RuCoGeAl (#99) / revPBE / density of states within about 0.2 eV of the Fermi level 0.349 states/eV per atom / mean Fermi velocity 4.282 10⁵ m/s / spin polarisation near the Fermi level 13.69 % / largest spin moment on one atom 0.462 μB
TiWO<sub>4</sub> (#31), at 2 GPa / LAK / density of states within about 0.4 eV of the Fermi level 0.418 states/eV per atom
ZnMgBa<sub>4</sub>As<sub>4</sub> (#23), (001) in-plane biaxial strain of -2.25% / PBE / lattice constant a 6.526 Å / lattice constant b 6.908 Å / lattice constant c 13.81 Å / density 5.008 g/cm³ / mean distance to the nearest neighbour 2.902 Å / shortest distance from As to its first shell of neighbours 2.622 Å
HgBr (#139) / PBEsol+D3(BJ) (remark: doubtful: it relaxed to a cell whose proportions differ from the given one's by over 8%) / lowest optical phonon at the zone centre (negative if imaginary) 35.13 cm⁻¹
HfLa<sub>2</sub>N<sub>2</sub>S<sub>2</sub> (#187) / PET-MAD-S 1.6 (machine-learned potential) / volume 20 Å³ per atom
NaCrP2S7 (C2) / PET-OMat-S (machine-learned potential) / formation energy -0.5 eV per atom
wurtzite CdS, under uniaxial strain of -2.4% in the [11-20] direction, other dimensions fixed / PBEsol (remark: doubtful) / static dielectric constant 9; vs expt.: unstrained CdS (P63mc): static permittivity 9.02 (single crystal, 300 K, component for shear acoustic mode)
CdLi<sub>2</sub>SiTe<sub>4</sub> (#82), shear strain of +2.25% between the [100] and [001] directions / PBE / mean distance to the nearest neighbour 2.643 Å / shortest distance from Te to its first shell of neighbours 2.540 Å / longest distance from Te to its first shell of neighbours 2.861 Å
FeKSe<sub>2</sub> (#15), (001) in-plane biaxial strain of +2% / LDA / magnetic moment 0.0 μB per atom
Pd6Ge2Si (P-6), +1.5% biaxial strain in the (0001) plane, other dimensions held / r²SCAN / mean distance to the nearest neighbour 2.495 Å / shortest distance from Pd to its first shell of neighbours 2.439 Å / longest distance from Pd to its first shell of neighbours 3.031 Å
rock-salt MoC / PBEsol / volume 10 Å³ per atom
CuCaP (#194) / r²SCAN / volume 18 Å³ per atom
CrReSr<sub>4</sub>O<sub>8</sub> (#123) / r²SCAN / largest spin moment on one atom 2.520 μB
corundum V<sub>2</sub>O<sub>3</sub> (#167) / r²SCAN / magnetic moment 0.5 μB per atom
GeSiCSn (Pmm2), at 15 GPa / PBEsol / volume 16 Å³ per atom
TaNbO5 (P2/m) / LDA / calculated smallest direct gap 1.616 eV